Simulation summary

| Crystal | Space group | Case | Method | Result |
|---|---|---|---|---|
| ScBi₂Se₄ | #166 | - | HSE06 | density of states within about 0.2 eV of the Fermi energy 0.380 states/eV per atom |
| CuClI | P-1 | - | rev-vdW-DF2 | density of states within about 0.2 eV of the Fermi energy 0.577 states/eV per atom |
| NbS₂ | #166 | under uniaxial strain of +1.5% in the [11̄00] direction | rVV10 | density of states within about 0.2 eV of the Fermi energy 0.674 states/eV per atom; avg. Fermi velocity v_F 3.991 10⁵ m/s; energy relative to the unstrained structure 1.777 meV/atom; uniaxial stress (tension positive) 1.851 GPa |
| Rh8Au | I4/mmm | - | r2SCAN | density of states within about 0.2 eV of the Fermi energy 1.496 states/eV per atom |
| KAg₃S₂ | #166 | - | vdW-DF-C09 | density of states within about 0.2 eV of the Fermi energy 0.129 states/eV per atom |
| ordered Sn₀.₄Si₀.₂Ge₀.₄ | #160 | (0001) in-plane biaxial strain of -2.4% | BLYP | density of states within about 0.2 eV of the Fermi energy 0.096 states/eV per atom |
| PtSn4 | Ccce | - | MS-PBEl | density of states within about 0.2 eV of the Fermi energy 0.314 states/eV per atom |
| Mg₆ZnAl | #123 | - | PBEsol | density of states within about 0.2 eV of the Fermi energy 0.397 states/eV per atom |